Q: What does r²SCAN give for Au migration by the vacancy mechanism in Ni2Al3 [P-3m1] (on Ni's site, paired with a vacancy of Ni)?
A: The magnetic moment of Au at the transition state is 0 Bohr magnetons, the saddle-point relaxation volume is 10.8 Å³, the closest Au-Al contact in the saddle-point configuration is 2.49 Å and the closest Au-Ni contact in the saddle-point configuration is 2.75 Å.